DFT results

| Formula | Case | Method | Remark | Thermochemical threshold energy at 0 K [eV] |
|---|---|---|---|---|
| gas-phase dissociative ionization e⁻ + SiF3(OEt) → SiF3 + OEt⁺ (rearranged) + 2 e⁻ | - | r²SCAN-D4//ωB97X-D3(BJ) | not checked against measurements | 11.48 |
| gas-phase ion-pair formation e⁻ + Cu(acac)(NCMe) → Cu(NCMe)⁺ + acac⁻ + e⁻ | NCMe: acetonitrile, acac: acetylacetonato | B2GP-PLYP-D3(BJ)//ωB97X-D3(BJ) | not checked against measurements | 7.05 |
| the gas-phase dissociative electron attachment e⁻ + MoCl4(NMe2) → MoCl3(NMe2)⁻ + Cl | - | B2GP-PLYP-D3(BJ)//ωB97X-D3(BJ) | not checked against measurements; spin-contaminated | 0.28 |
| the gas-phase ion-pair formation e⁻ + GeCl3(OAc) → GeCl2(OAc)⁺ + Cl⁻ + e⁻ | - | r²SCAN-D4//ωB97X-D3(BJ) | not checked against measurements | 7.35 |